Computed values

Compound; Space group; Method; Volume [Å³/atom]
Ta3CuZn2; P4/mmm; MACE-MPA-0 (machine-learned potential); 15.6